Computed values

Within rev-vdW-DF2, the copper mercury titanium sulfide Cu2HgTiS4 [I-42m] (remark: doubtful: it includes the strain energy of another functional's geometry) is found to have an energy of formation of -0.7 eV per atom.
Mg4AlGaO7 [P63/mmc] was studied in r²SCAN, where its energy of formation equals -2.8 eV per atom.